Calculated properties

- bilayer of α-In2Se3-type In2Te3 (fourfold side down) on α-In2Se3-type In2Te3 (fourfold side up) in AcBbA BaAcB stacking, stacking sequence read from the bottom up, capital letters denote anions: optB86b-vdW (remark: not checked against measurements) interlayer shear mode of rigid layers 10.1 cm-1, interlayer breathing mode of rigid layers 18.7 cm-1